First-principles data

Formula, Space group, System, Method, Remark, Result
monoclinic CuGe2P3, Cc, "neutral V_P center (site 3 of 3), relative to the pure elements, supercell of 36 atoms", LDA, doubtful: it includes the strain energy of another functional's geometry, formation energy 2.17 eV
monoclinic WAl4, Cm, "Mo_W center (10-fold site), 1-in-6 replacement", HSE06, -, density of states within about 0.4 eV of the Fermi level 0.249 states/eV per atom
ZrTi2Sn2Se10, -, sheet, BEEF-vdW, -, ionization potential 5.97 eV
rhombohedral HfSHBr, R3m, "sheet, 1-layer-thick film", rev-vdW-DF2, doubtful, electron affinity 4.43 eV
trigonal Ni2Cu7(10-10) surface, P-31m, d_slab = 7.5 Å, r²SCAN+rVV10, -, surface energy 2.44 J/m²
orthorhombic As2Se5, Fdd2, -, TM, -, theoretical widest gap near the Fermi level 2.000 eV; theoretical gap between filled and empty levels 2.000 eV
monoclinic Au4Cu, C2/m, -, PBEsol, -, density of states within about 0.4 eV of the Fermi level 0.287 states/eV per atom
IrRhNi2Al4, -, "(11-20) film, ~8 Å thick ({110} of the parent cubic lattice), outermost Al replaced by Ag", N12, -, density of states within about 0.2 eV of the Fermi level 0.605 states/eV per atom
tetragonal La5PSe4, I4/mmm, "neutral Se_i center, calculated in a cell of 30 atoms", PBEsol, -, density of states within about 0.4 eV of the Fermi level 0.522 states/eV per atom
tetragonal Y3AgZn2(1 0 1) surface, P4/mmm, d_slab = 13.4 Å, r2SCAN, -, density of states within about 0.2 eV of the Fermi level 0.831 states/eV per atom
CdZnSi2As4, I-4, "Hg substituting for Zn, 1 in 8", optPBE-vdW, -, theoretical widest gap near the Fermi level 0.716 eV; theoretical gap between filled and empty levels 0.716 eV
triclinic Au5Ag4Zn4, P-1, "neutral Ag_Au center (next to 3 Ag, 4 Au and 5 Zn), calculated in a cell of 26 atoms", vdW-DF3-opt1, doubtful, density of states within about 0.4 eV of the Fermi level 0.308 states/eV per atom